DFT results

An O atom (bonded to 1 In, 1 Ga and 1 Zn; 2.54 Å from the defect) at interstitial H (charge -1; as a hydroxyl; nearest metals Ga at 2.5 Å, In at 2.6 Å, In at 2.8 Å, In at 2.8 Å and In at 3.1 Å) in InGaZnO4 in a low-density amorphous state at 5.24 g/cm³ was studied in r²SCAN (remark: such values missed their lab check; a learned potential made the glass; metals trap two of the electrons, and in HSE06 such forms are almost never as stable as charge +1), where its quadrupole coupling C_Q of ¹⁷O equals 4.42 MHz and its field-gradient asymmetry η equals 0.30.